When positive charge carriers (holes) in SnBe2GeAs4 [#82] is calculated with r2SCAN+SOC (remark: The undoped crystal's own electrons and holes change the coefficient by 10 μV/K or more up to 10¹⁸ per cm³ at 900 K, and the second set's often at heavier doping and lower temperature too. Those values hang on the gap, and on giving electrons and holes the same relaxation time. r2SCAN usually makes a gap too narrow. HSE06 gives these bands a gap of 1.19 eV), the maximum S²σ/τ at 300 K for abs(S) ≥ 100 μV/K is 6.2 ×10¹⁰ W/(m K² s), the maximum S²σ/τ at 600 K for abs(S) ≥ 100 μV/K is 25 ×10¹⁰ W/(m K² s) and the maximum S²σ/τ at 900 K for abs(S) ≥ 100 μV/K is 55 ×10¹⁰ W/(m K² s).
When Al4AuPt [#123] is calculated with PBEsol+SOC, the rms Fermi velocity √⟨v_F²⟩ is 0.97 ×10⁶ m/s, the Allen–Dynes logarithmically averaged phonon energy is 17 meV, the root-mean-square phonon energy ħω_2 weighted by electron–phonon coupling is 25 meV, the product λ⟨ω²⟩ of electron-phonon coupling strength and mean-square phonon energy is 240 meV², the phonon energy at which the cumulative electron-phonon coupling λ(ω) reaches half its total is 26 meV and the phonon cutoff energy is 44 meV.
We ran DFT (r2SCAN) on Ga2Ba2SiO7 [#4] (remark: signs depend on the cell's orientation) and found that its e14 is -0.01 C/m², its e16 is 0.02 C/m², its e21 is 0.01 C/m², its e22 is 0.02 C/m², its e23 is 0.01 C/m² and its e25 is 0.14 C/m².
When electrons in Sr5As4 [Cmce] is calculated with HSE06+SOC, the 600 K Seebeck coefficient when doped to 1e+18 carriers per cubic centimeter is -731 μV K⁻¹, the 600 K Seebeck coefficient when doped to 1e+19 carriers per cubic centimeter is -533 μV K⁻¹, the 600 K Seebeck coefficient when doped to 1e+20 carriers per cubic centimeter is -336 μV K⁻¹ and the 600 K Seebeck coefficient when doped to 1e+21 carriers per cubic centimeter is -142 μV K⁻¹.
When negative charge carriers (e⁻) in ordered ZnSe0.25S0.75 [#160] is calculated with r2SCAN+SOC, the 300 K Seebeck coefficient when doped to 1e+18 carriers per cubic centimeter is -276 μV K⁻¹, the 300 K Seebeck coefficient when doped to 1e+19 carriers per cubic centimeter is -109 μV K⁻¹ and the 300 K Seebeck coefficient when doped to 1e+20 carriers per cubic centimeter is -28 μV K⁻¹.
When positive charge carriers (holes) in ordered InAs0.5P0.5 [#122] is calculated with HSE06+SOC, the max. power factor/τ (T = 300 K) is 9.7 ×10¹⁰ W/(m K² s), the max. power factor/τ (T = 600 K) is 33 ×10¹⁰ W/(m K² s) and the max. power factor/τ (T = 900 K) is 64 ×10¹⁰ W/(m K² s).
We ran DFT (r2SCAN) on Ga4B6O15 [#146] (T = 300 K) and found that its upper cut-off frequency enclosing 50% of the integrated spectral thermal conductivity κ(ω) is 66 cm⁻¹ and its upper cut-off frequency enclosing 90% of the integrated spectral thermal conductivity κ(ω) is 126 cm⁻¹.
We ran DFT (r2SCAN) on SrAgF4 [C2/m] and found that its Ag phonon band center is 142 cm⁻¹, its Sr phonon band center is 144 cm⁻¹ and its F phonon band center is 258 cm⁻¹.
Experimentally, Bi2Te3 (R-3m) has a smallest direct gap of 0.18 eV. When Bi2Te3 [R3m] is calculated with r2SCAN+rVV10, the calculated direct band gap with SOC is 0.28 eV.
We ran r2SCAN+rVV10 on In4SnSe8 [R3m] (at 600 K) and found that its wavenumber below which modes carry 50% of the heat in a polycrystal with 100 nm grains is 28 cm⁻¹ and its wavenumber below which modes carry 90% of the heat in a polycrystal with 100 nm grains is 86 cm⁻¹.
We ran r2SCAN+rVV10 on MgCaK2Sb2 [#115] and found that its u_rms,∥c(K, 298 K) is 0.149 Å, its root mean square atomic displacement (K, ⊥ c, 298 K) is 0.172 Å, its u_rms,∥c(Ca, 298 K) is 0.130 Å, its root mean square atomic displacement (Ca, ⊥ c, 298 K) is 0.108 Å, its u_rms,∥c(Mg, 298 K) is 0.140 Å and its root mean square atomic displacement (Mg, ⊥ c, 298 K) is 0.117 Å.
We ran r2SCAN+U on RhCoAgF6 [#149] and found that its maximum phonon frequency is 542 cm⁻¹, its maximum longitudinal phonon frequency at the Gamma point is 536 cm⁻¹, its arithmetic mean of the phonon frequencies is 266 cm⁻¹, its Debye temperature from the mean lattice vibrational frequency is 510 K, its largest gap in the vibrational density of states (VDOS) is 59 cm⁻¹ and its zero-point vibrational energy (ZPVE) is 49.5 meV per atom.
We ran r2SCAN+SOC on positive charge carriers (holes) in PtCaTeO6 [#149] (remark: The holes are so heavy that they may hop rather than move in bands, which the calculation assumes) and found that its 900 K Seebeck coefficient when doped to 1e+18 carriers per cubic centimeter is 862 μV K⁻¹, its 900 K Seebeck coefficient when doped to 1e+19 carriers per cubic centimeter is 664 μV K⁻¹, its 900 K Seebeck coefficient when doped to 1e+20 carriers per cubic centimeter is 465 μV K⁻¹ and its 900 K Seebeck coefficient when doped to 1e+21 carriers per cubic centimeter is 265 μV K⁻¹.
We ran r2SCAN+rVV10 on Sn2Tl2S3 [#15] and found that its heat capacity per unit mass at constant volume and 298 K is 0.225 kJ/(kg K).
When ZnGa2O4 (zinc gallate) [#74] (T = 600 K) is calculated with DFT (r2SCAN), the a-axis lattice thermal conductivity is 9.0 W/(m K), the κL,b is 9.1 W/(m K) and the κL,c is 8.4 W/(m K).
When Na2Se2O7 [#2] (T = 300 K) is calculated with DFT (r2SCAN), the wavenumber below which modes carry 50% of the heat in a polycrystal with 100 nm grains is 43 cm⁻¹ and the wavenumber below which modes carry 90% of the heat in a polycrystal with 100 nm grains is 349 cm⁻¹.